Formula, Symmetry, Method, Result
YAgTe₂, P-42₁m, r2SCAN+rVV10, calculated band-gap energy 1.1 eV
Sn₅(BF₄)F₉ (100), P2₁/c, r2SCAN+rVV10, depth of the conduction band minimum below the vacuum level in semilocal DFT 3.07 eV; ionization energy (IE) calculated with a semilocal XC functional 7.27 eV